Computed values

Within r²SCAN+rVV10, the band of the O-H stretch of OH bonded to Hf (2 modes per cell) at the reacting site before the step O-Hf(NEtMe)(OH)2* + H2O → O-Hf(OH)3* + HNEtMe (earlier: Hf(NEtMe)4 binds at O-H and loses NEtMe as HNEtMe, then H2O replaces the grafted group's NEtMe with OH, releasing HNEtMe (twice)) on α-cristobalite SiO₂(101) slab bearing 4.9 single silanols (≡Si-OH) per square nanometer of surface (cell area 1.6 nm²) (remark: such values missed their lab check in r2SCAN+rVV10) is found to have an intensity-weighted mean harmonic frequency of 3843 cm⁻¹, a Morse-corrected vibrational frequency of 3657 cm⁻¹ and a vibrational wavenumber in the harmonic approximation with hydrogen exchanged for deuterium of 2799 cm⁻¹. Sr on Hf's site next to interstitial H in HfO2 (Pca21) (charge -3, C1 symmetry, local vibrational mode: the highest of 3) was studied in PBEsol at r²SCAN's lattice, where its mode frequency (harmonic) equals 1425 cm⁻¹.